{"formula": "gallium nitride", "case": "Mg_Ga-Zn_Ga complex, charge -1, spin 1/2, about C1 symmetry, nucleus: N with 3 Ga at 1.92 to 1.94 Å and 1 Zn at 2.01 Å, 3.15 Å from the atom with the most spin", "xc": "r2SCAN on HSE06 geometries", "CQ(¹⁴N) [MHz]": 0.61, "site spin magnetisation (Voronoi-cell integration) [electrons]": 0.133}
{"formula": "wurtzite AlN", "sg": "P63mc", "case": "Zn on Al's site next to a vacancy of Al, charge -1, spin 3/2, about Cs symmetry, nucleus: N with 2 Al at 1.83 to 1.84 Å and 1 Zn at 1.97 Å, with the most spin", "xc": "r2SCAN on HSE06 geometries", "CQ(¹⁴N) [MHz]": 5.00, "site spin magnetisation (Voronoi-cell integration) [electrons]": 0.770}
{"formula": "α-alumina", "case": "N_O-Y_Al complex, charge 0, spin 1/2, about C1 symmetry, nucleus: N with 3 Al at 1.88 to 1.99 Å and 1 Y at 2.31 Å, part of the defect and with the most spin", "xc": "r2SCAN on HSE06 geometries", "CQ(¹⁴N) [MHz]": 5.98, "site spin magnetisation (Voronoi-cell integration) [electrons]": 0.823}
{"formula": "cubic yttrium oxide", "case": "Al_Y-N_O complex, charge 0, spin 1/2, on the Y site with 6 O at a mean 2.28 Å, about C1 symmetry, nucleus: N with 1 Al at 1.95 Å and 3 Y at 2.46 to 2.56 Å, part of the defect and with the most spin", "xc": "r2SCAN on HSE06 geometries", "CQ(¹⁴N) [MHz]": 5.76, "site spin magnetisation (Voronoi-cell integration) [electrons]": 0.858}
{"formula": "c-boron nitride", "case": "vanadium incorporated on the boron sublattice, charge 0, spin 1, about Td symmetry, nucleus: N with 4 B at 1.54 to 1.57 Å, 3.98 Å from the atom with the most spin, mean of 12 alike", "xc": "r2SCAN on HSE06 geometries", "CQ(¹⁴N) [MHz]": -0.37, "site spin magnetisation (Voronoi-cell integration) [electrons]": 0.001}
{"formula": "IGZO", "sg": "P2/m", "case": "N_O-V_In complex, Ga and Zn ordered in rows, charge +1, spin 1/2, on the In site with 6 O at a mean 2.19 Å and the O site with 1 Ga and 3 In at a mean 2.15 Å, about C1 symmetry, nucleus: N with 2 O at 1.37 to 1.38 Å, part of the defect and with the most spin", "xc": "r2SCAN on HSE06 geometries", "CQ(¹⁴N) [MHz]": 5.08, "site spin magnetisation (Voronoi-cell integration) [electrons]": 0.696}
{"formula": "β-Si3N4", "sg": "P63/m", "case": "C on Si's site next to Hf on Si's site, charge -1, spin 1/2, about Cs symmetry, nucleus: N with 3 Si at 1.73 to 1.75 Å, 3.84 Å from the atom with the most spin, mean of 2 alike", "xc": "r2SCAN on HSE06 geometries", "CQ(¹⁴N) [MHz]": -2.29, "site spin magnetisation (Voronoi-cell integration) [electrons]": 0.010}
{"formula": "hexagonal lanthanum oxide", "sg": "P-3m1", "case": "N_O-Si_La complex, charge -1, spin 1/2, on the O site with 4 La at a mean 2.39 Å, about C1 symmetry, nucleus: N with 1 Si at 1.70 Å and 3 La at 2.50 to 2.58 Å, part of the defect, 4.24 Å from the atom with the most spin", "xc": "r2SCAN on HSE06 geometries", "remark": "this charge is never the stable one; the cell is far too small for this state", "CQ(¹⁴N) [MHz]": 0.77, "site spin magnetisation (Voronoi-cell integration) [electrons]": 0.001}